Simulation summary

crystal	system	method	remark	log₁₀ of the forward rate constant kf (s⁻¹) at 200 °C	log₁₀ of the forward rate constant kf (s⁻¹) at 300 °C	log₁₀ of the forward rate constant kf (s⁻¹) at 400 °C	log₁₀(k_−1/s⁻¹), reverse step, per site with θ = 1 for each reacting adsorbate, T = 300 °C
reaction Co(tmeda)Cl* → CoCl* + tmeda* on Si-terminated CoSi2(111)	tmeda: tetramethylethylenediamine	harmonic transition-state theory on rev-vdW-DF2	this method missed its lab check on barriers; only an estimate, as no saddle converged	10.4	10.8	11.1	8.7